DFT results

| Formula | Space group | Case | Method | Remark | Highest zone-center phonon frequency [cm-1] |
|---|---|---|---|---|---|
| BaMg2AsBi | P3m1 | - | PBEsol | without LO-TO splitting | 250 |
| InSrCsCl6 | P312 | - | PBEsol | without LO-TO splitting | 256 |
| Ga5PAs2Sb2 | Imm2 | - | HSE12s | without LO-TO splitting | 345 |
| Cd3Zn3S2Se4 | P3m1 | +1.6% uniaxial strain along [1-100], other dimensions held | HSE06 | without LO-TO splitting | 315 |
| In4CuAg | P4/mmm | - | HSE06 | without LO-TO splitting | 160 |
| In3AsSb2 | P3m1 | - | r²SCAN | without LO-TO splitting | 206 |
| PtCl2Br2 | P2/m | - | LDA | without LO-TO splitting | 329 |
| InAgCl4 | I-4 | same cell size and shape as NaInCl4 | r²SCAN | without LO-TO splitting | 318 |
| IrAsS | P213 | on the lattice of IrSbS | r²SCAN | without LO-TO splitting | 327 |
| Na2Ga2SSe3 | C2 | - | r²SCAN | without LO-TO splitting | 353 |
| Z-phase CrTaN | - | - | HSE06 | without LO-TO splitting | 613 |
| PtY2Ge | Amm2 | - | HSE06 | without LO-TO splitting | 196 |
| L11 CuPt | - | - | HSE06 | without LO-TO splitting | 225 |
| MoLiCs2F6 | Fm-3m | - | PBEsol | without LO-TO splitting | 485 |
| SnAuAs | P3m1 | - | HSE06 | without LO-TO splitting | 121 |
| Fe5Ga | Cmmm | - | HSE06 | doubtful; without LO-TO splitting | 293 |
| ordered W0.5Mo0.5Al | Pmmm | - | PET-OMAD-S (machine-learned potential) | without LO-TO splitting | 384 |
| W2MoPt | P4/mmm | - | HSE06 | without LO-TO splitting | 227 |
| Ru | R-3m | - | rev-vdW-DF2 | without LO-TO splitting | 264 |
| β-bismuth tetratitanate | - | biaxially strained by -1% in the (001) plane | PET-OMat-S (machine-learned potential) | without LO-TO splitting | 858 |
| Zn3SeC3 | P-6m2 | - | HISS | without LO-TO splitting | 1611 |
| TaPtSe3Te | Cm | -3.6% biaxial strain in the (100) plane | rVV10 | without LO-TO splitting | 246 |
| Bi2Ca2RbCs | P4mm | - | r²SCAN | without LO-TO splitting | 185 |
| GaPt2TiSr | I-4m2 | biaxially strained by -0.5% in the (001) plane | PET-OMAD-S (machine-learned potential) | without LO-TO splitting | 247 |